Computed values

IrLa6O12 [R-3, no. 148], +1.6% uniaxial strain along [0001]
functional: r2SCANh
highest spin magnetic moment among all atomic sites: 1.461 Bohr magnetons
E_strained − E_unstrained: 1.935 meV atom⁻¹
uniaxial stress (tension positive): 2.386 GPa

V4ZnAlN2 [P-6m2]
functional: r2SCAN+D3(BJ)-ATM+SOC
enthalpy of formation: -0.83 eV/atom

AuPd [R-3m, no. 166]
functional: PET-MAD-S 1.6 (machine-learned potential)
enthalpy of formation: -0.05 eV/atom

Zn3SnSe3Te [R3m, no. 160]
functional: hybrid DFT (HSE06)
V/N: 27.9 Å3/atom

ScSb [P63/mmc], at 2 GPa
functional: DFT (LDA)
calculated band gap: 0.00 eV

Mg6HfO8 [Fm-3m]
functional: r2SCAN+D3(BJ)
conduction-band effective mass: 0.38 m₀

L21 InNi2Sc
functional: PBEsol+DMFT
maximum long-time d-shell magnetic moment in the paramagnetic phase: 0.094 Bohr magnetons
maximum short-time (τ = 0) d-shell moment: 0.986 Bohr magnetons
QP mass enhancement: 1.292

GaAlSc [I4/mmm, no. 139]
functional: DFT (r2SCAN)
ρ(300 K): 18.5 μΩ cm